First-principles data

Within GGA-PBEsol, Lu2Co2O3Se2 [I4/mmm] (remark: not the ground state) is found to have an electronic DOS in a window of about ±0.2 eV centered on the Fermi energy of 0.655 states/eV per atom, a DOS spin polarization near E_F of -47.74 %, a shear modulus (VRH average) of 35.01 GPa, a Hill-averaged Young's modulus of 91.77 GPa, a second-order elastic constant C11 of 204.2 GPa and a second-order elastic constant C12 of 71.62 GPa.
Within LDA, HfTa2VO8 [C222] is found to have a magnetic moment per atom of 0.2 μB per atom.
Hf2Ti2Hg2AlGa [Pmm2] was studied in r²SCAN, where its formation energy from the elements equals -0.3 eV atom⁻¹.
C2H8CdI2N4O2 [P2_1/c] was studied in r2SCAN+D3(BJ) (remark: doubtful), where its hole eff. mass (directional harmonic avg.) equals 2.276 m_0.